DFT results

At the r2SCAN+rVV10 level, SrCa(O2)2 [C2/m] shows a modulus of rigidity (G) of 40 GPa and a Young's modulus E of 103 GPa.
At the DFT (PBEsol) level, TlPd₂Se₃ [P3̄m1] shows a modulus of rigidity (G) of 19 GPa and a Young's modulus E of 49 GPa.
According to DFT (r2SCAN), Bi₃CuNb₁₂O₃₆ [P1] has a modulus of rigidity (G) of 61 GPa and a Young's modulus E of 147 GPa.
At the DFT (r2SCAN) level, LaNiO₃ [R3̄c] shows a modulus of rigidity (G) of 80 GPa and a Young's modulus E of 210 GPa.
At the DFT (r2SCAN) level, SrCaHf₇O₁₆ [R3] shows a modulus of rigidity (G) of 98 GPa and a Young's modulus E of 252 GPa.
At the DFT (r2SCAN) level, SrSbO3 [P21/c] shows a modulus of rigidity (G) of 59 GPa and a Young's modulus E of 155 GPa.
At the r2SCAN+rVV10 level, MgZn3Ga2 [Immm] shows a modulus of rigidity (G) of 24 GPa and a Young's modulus E of 64 GPa.
According to DFT (r2SCAN), DyGa₃ [Pm3̄m] has a modulus of rigidity (G) of 43 GPa and a Young's modulus E of 108 GPa.